DFT results

HSE06 gives AgAu3Hg4Se2S2 [P1] (remark: doubtful: it includes the strain energy of another functional's geometry) an energy of mixing from AgAu3Hg4S4 and AgAu3Hg4Se4 in the P-1 structure of 1.224 meV/atom.
SOGGA gives AgAu3Hg4SeS3 [P1] (remark: doubtful: it includes the strain energy of another functional's geometry) an energy of mixing from AgAu3Hg4S4 and AgAu3Hg4Se4 in the P-1 structure of 1.221 meV/atom.